Calculated properties

DFT-PBEsol run on tetragonal Sr2Ni3P4 (#115) finished: elastic constant C33 = 180.3 GPa, elastic constant C44 = 81.72 GPa, Poisson's ratio (Hill average) = 0.229, longitudinal speed of sound in a polycrystal = 6.154 km/s, transverse speed of sound in a polycrystal = 3.650 km/s, elastic Debye temperature = 475.9 K
DFT-HSE06 run on orthorhombic ordered Sn0.125Ge0.25Si0.625 (#25) finished: energy of formation = 0.08 eV/atom
r2SCAN+D3(BJ) run on monoclinic BiAsSe2Te (#11), at 3 GPa (remark: without LO-TO splitting) finished: top optical phonon = 224 cm-1
LDA+SOC run on Sr2PtH4 (I4/mmm), +2% biaxial strain in the (001) plane finished: lowest optical phonon at the zone centre (negative if imaginary) = 85.33 cm⁻¹